First-principles data

Within HSE06 hybrid DFT, In$_2$Ga$_2$PSbAsN (space group No. 6) is found to have an In$_2$Ga$_2$PSbAs$_2$–In$_2$Ga$_2$PSbN$_2$ mixing energy (Pm endmembers as reference) of 44.58 meV per atom.